Computed values

Within r²SCAN+rVV10, the reaction O-H* + O-B(OH)2* → (O)2B(OH)* + H2O (condensation; following O-H* + BCl3 → O-BCl2* + HCl and then O-BCl2* + H2O → O-BCl(OH)* + HCl and then O-BCl(OH)* + H2O → O-B(OH)2* + HCl; the grafted B is bonded to one O of the surface) on amorphous SiO2 with 4.1 OH groups per square nanometer (periodic surface cell, 1.45 nm²) (remark: not checked against measurements; one patch of a glass that a learned potential made) is found to have a forward activation energy of 0.75 eV and a ΔE‡_rev (adsorbed products) of 0.90 eV.